DFT results

## an adlayer of NH on Ru(10-15), 1.35 nm² cell
rev-vdW-DF2 results
work function (8.9 per nm²): 3.42 eV
mean Bader charge per adsorbate (8.9 per nm²): -0.65 e
work function (11.8 per nm²): 3.09 eV
mean Bader charge per adsorbate (11.8 per nm²): -0.65 e
work function (14.8 per nm²): 3.02 eV
mean Bader charge per adsorbate (14.8 per nm²): -0.62 e